Calculated properties

Compound & Functional & net change in energy since the start [eV] \\
\hline
Si: silicon with 2 B and 1 Pt added, and 1 Si removed, in charge state −2, structure b00e8d & PBEsol & -1.56 \\
HfO2: the (−111) surface of monoclinic HfO2 with 1 O and 4 H added, structure bf6a74 & PBEsol & -1.89 \\